monoclinic ZrO2 [P21/c, monoclinic], F_O–Si_Zr pair, charge -1, on the O site with 4 Zr at 2.15 to 2.27 Å, atom: Zr with 6 O at 2.01 to 2.22 Å and 1 F at 2.21 Å, 2.2 Å from the defect
functional: r2SCAN ΔSCF
remark: such values missed their lab check, which had only other elements
initial-state part of the Zr 3d shift (relative to the perfect crystal): -0.13 eV